Calculated properties

Within ωB97X-D3(BJ), gaseous XeF3⁺ (singlet, cation of: xenon trifluoride) is found to have a Hirshfeld charge on the Xe atom of 1.22 e, a least positive Hirshfeld charge on one F atom of -0.11 e and a most positive Hirshfeld charge on one F atom of 0.00 e.